Simulation summary

When ZrI2 (space group P63/mmc, no. 194) is calculated with HSE06+D3, the magnetization M is 0.0 μB/atom.

When PbHgK (space group P63/mmc, no. 194) is calculated with DFT-r2SCAN, the magnetization M is 0.0 μB/atom.